Calculated properties

formula, space group, case, method, computed VBM–CBM gap [eV], measured
NaAlP₂Se₃S₃, P1, -, M08-SO, 5.49, -
Mg₃Ti₄Al, P4/mmm, on the lattice of Mg3Sc4Al, r2SCAN, 0.00, -
ordered AlP₀.₅Sb₀.₅, P4̄m2, "+2% biaxial strain in the (110) plane, other dimensions held", HSE06, 1.21, -
TiTa3N4, P-6m2, -, HSEsol, 0.00, -
Na₂N₂C₂SO, Pm, -, DD-r²SCANH, 6.98, -
CaBi, P6₃/mmc, -, HSE06, 0.00, -
stannite-type Cu₂HgGeS₄, -, +2.25% shear strain between [001] and [110], HSE06, 1.11, "unstrained Cu2HgGeS4 (high-temperature orthorhombic, Pmn21): band gap = 1.6 eV"
PtGeTe, Pmn2₁, -, HSE06, 0.00, -